DFT results

r²SCAN run on Si solute atom in the Σ9 (114)/[1-10] symmetric tilt GB of face-centred cubic Cu, solute swapped for a Cu atom 0.6 Å from the plane of the boundary, one per 1.08 nm² of boundary area (remark: this method missed its lab check) finished: segregation energy from a substitutional site in bulk Cu (negative if bound) = -0.11 eV